amorphous HfO2 with a surface OH density of 6.7 nm⁻², surface Hf atom (bonded to 6 O, and to N of the adsorbate; 3.2 Å below the adsorbate-free surface's top heavy atom) beside intact adsorbed BuNH2, coverage = 0.84/nm2
functional: PBEsol ΔSCF on r2SCAN+rVV10 geometries
remark: its lab check passed, but had no case like this; one small patch, and a learned potential made the glass; its calibration, in a metal, may not carry over; less sure for a transition metal in a compound
Hf 4f7/2 XPS binding energy referred to the vacuum level of the surface before adsorption and calibrated to a single measured peak: 20.37 eV